Calculated properties

| formula | symmetry | case | functional | remark | result |
|---|---|---|---|---|---|
| Cu2HgGeSe2S2 | #5 | Li at the Hg position, defect formation energy minimized over growth conditions | r²SCAN with HSE06 band edges | - | formation energy with the Fermi level at midgap 0.17 eV |
| ferroelectric LiTaO3 | #161 | missing Ta atom, defect formation energy minimized over growth conditions | r²SCAN with HSE06 band edges | - | formation energy at the VBM for charge state +3 3.35 eV; formation energy at the VBM for charge state +2 4.22 eV; formation energy at the VBM for charge state 0 7.01 eV; formation energy at the VBM for charge state -5 18.17 eV |
| (101) Ca3Al2O6 surface | #139 | AlO termination above O | DFT (r2SCAN) | - | depth of empty surface states below the conduction band minimum 0.18 eV; directionally averaged tensile surface stress 3.0 N/m |
| BaAl2Te4 | #125 | interstitial H atom | r²SCAN+rVV10 with HSE06 band edges | - | zero-phonon line for hole capture in charge state 0 1.49 eV; lattice relaxation energy for hole capture by the 0 charge state 1.00 eV; average phonon energy ⟨ħω⟩ for hole trapping at a defect of charge 0 110 meV; classical energy barrier for hole capture by multiphonon emission at charge 0 0.06 eV |
| C20H4F10O6 | #14 | - | r²SCAN+rVV10 with HSE06 band edges | only lower bounds | p-type Fermi-level pinning energy relative to the valence band maximum 0.90 eV; n-type doping limit (E_CBM − EF) 2.45 eV |
| Ag2AlAsSe4 | I-4 | (110) surface, ending in Se over AgAs, from the bulk band edges | r²SCAN+rVV10 | - | electron affinity χ 4.3 eV |
| Ca5Ga2As6 | Pbam | O on As's site, site 4h at 0.02 0.41 0.5, in the growth that favours it most | r²SCAN with HSE06 band edges | further charges may be stable | formation energy with the Fermi level at midgap 0.99 eV |
| Ga4SnS7 | Pc | Ga on Sn's site | DD-RSH-CAM | further charges may be stable | charge-state transition level (+1/−1) referenced to the VBM 1.91 eV; charge-state transition level (+1/−1) under the CBM 1.87 eV |
| HfZrO4 | #7 | complex formed by Ga at the Hf position and Y at the Zr position, alloy with ordered site occupancy | PBE0 | the host may rearrange around Ga_Hf–Y_Zr(+1) | charge-state transition level (+1/0) referenced to the VBM 0.88 eV |
| α-As2Te3 | C2/m | Ge on As's site, site 4i at 0.29 0 0.86 | r²SCAN+rVV10 with HSE06 band edges | further charges may be stable | acceptor ionization energy (0/−1) 0.09 eV; charge-state transition level (0/−1) under the CBM 0.67 eV |
| (112) Li4PbO4 surface | #63 | Li termination above 2 O | DFT (r2SCAN) | - | calculated band gap energy at the crystal face 1.09 eV |
| (10-11) MgRh2SnO6 surface | #146 | a half layer of O termination above Mg, O and O, from the bulk band edges | hybrid DFT (HSE06) | - | electron affinity χ 2.5 eV |
| (0001) Mg2Cu3Si surface | #194 | 3 Cu termination above Mg | DFT (r2SCAN) | - | electron work function 4.7 eV |
| (100) half-Heusler GdPtSb surface | - | a half layer of Pt termination above GdSb | DFT (r2SCAN) | - | sphere-integrated magnetic moment of the topmost gadolinium atoms 7.00 Bohr magnetons |
| beta-ZnP2 | - | O at the P position, Wyckoff position 4e at (0.08, 0.74, 0.89) | DD-RSH-CAM | - | charge-state transition level (+1/0) referenced to the VBM 0.36 eV; donor ionization energy (+1/0) 1.10 eV; acceptor ionization energy (0/−1) 0.95 eV; charge-state transition level (0/−1) under the CBM 0.51 eV |
| Mg2SnGeN4 | Pmn21 | Nd on Mg's site | hybrid DFT (HSE06) | 4f levels left out | charge-state transition level (+1/0) referenced to the VBM 2.70 eV; donor ionization energy (+1/0) 0.03 eV |
| LiInBr4 | #12 | - | r²SCAN+rVV10 | - | energy above the hull (EAH) 2 meV/atom; atomization energy per atom 2.95 eV atom⁻¹; calculated density 4.49 g/cm^3 |
| Ba4SrSn5O15 | #166 | missing O atom, Wyck. 9e, frac. coords 0.5 0 0, defect's lowest-energy growth limit | r²SCAN with HSE06 band edges | further charges may be stable; The perfect crystal gains by a distortion that a defect or a carrier set off in another calculation, so it is probably unstable at 0 K, and these numbers are for the undistorted form | formation energy at the VBM for charge state +2 -3.85 eV; formation energy at the VBM for charge state +1 -1.36 eV; formation energy at the VBM for charge state 0 1.23 eV |
| (100) MoP2 surface | #36 | MoP2 termination above MoP2 | DFT (r2SCAN) | - | electron work function 4.3 eV |
| (100) skutterudite IrAs3 surface | - | a half layer of As termination above As and Ir | DFT (r2SCAN) | - | outward relaxation of surface As atoms relative to the slab center -0.60 Å |
| (21-30) 8H-ZnS surface | - | ZnS (out of Zn3S3) termination above Zn2S2 (out of Zn3S3) and Zn2S2 | DFT (r2SCAN) | - | occupied surface-state energy referenced to the valence band top 0.44 eV; directionally averaged tensile surface stress 0.1 N/m |
| SrMg3TiN4 | #88 | Mg antisite on the Sr site | r²SCAN with HSE06 band edges | - | zero-phonon line for hole capture in charge state -1 3.31 eV; lattice relaxation energy for hole capture by the -1 charge state 0.69 eV; average phonon energy ⟨ħω⟩ for hole trapping at a defect of charge -1 64 meV; classical energy barrier for hole capture by multiphonon emission at charge -1 2.47 eV; peak emission energy Eem for hole capture at charge -1 (if radiative) 2.62 eV; PL FWHM (300 K, hole capture, initial charge -1) 0.54 eV |
| Ba4In6O13 | #45 | - | DFT (r2SCAN) | - | In–O nearest-neighbor distance 2.04 Å; Ba–O nearest-neighbor distance 2.65 Å |
| Zn4B6O13 | #217 | missing Zn atom, defect formation energy minimized over growth conditions | r²SCAN with HSE06 band edges | - | formation energy with the Fermi level at midgap 2.32 eV |